Simulation summary

Within HSE06 ΔSCF on r2SCAN+rVV10 geometries, a C atom (in C12H14Hf; bonded to 3 H and C; one of 2 alike) of the adsorbed product of the step O-Hf(MeCp)2(OMe)* + H → O-Hf(MeCp)2* + MeOH (earlier: Hf(MeCp)2Me(OMe) binds at O-H and loses Me as CH4) on α-cristobalite SiO2(101) with 4.9 single silanols per nm² (coverage 0.61 per nm²) (remark: not checked against measurements; the product may have lower forms) is found to have a core-level C 1s binding-energy shift (relative to C bonded to 3 H and C in gaseous Hf(MeCp)2Me(OMe)) of -0.28 eV.
Within r2SCAN ΔSCF on r2SCAN+rVV10 geometries, a C atom (in C9H24HfN3; bonded to 3 H and N; C-N 1.46 Å) of the adsorbed product of the step Hf(NEtMe)4 → Hf(NEtMe)3* + NEtMe* on bare, unpassivated (-111) surface of the monoclinic polymorph of HfO2 (adsorbed at a surface density of 0.76 × 10¹⁴ per cm²) (remark: not checked against measurements; the product may have lower forms) is found to have a core-level C 1s binding-energy shift relative to C bonded to 3 H and N in gaseous Hf(NEtMe)4, a mean over 4 such atoms of -0.33 eV, an initial-state C 1s binding energy shift vs. C bonded to 3 H and N in gas-phase Hf(NEtMe)4, mean of 4 such atoms of 0.61 eV and a final-state (screening) contribution to the C 1s core-level shift relative to C bonded to 3 H and N in gaseous Hf(NEtMe)4, a mean over 4 such atoms of -0.94 eV.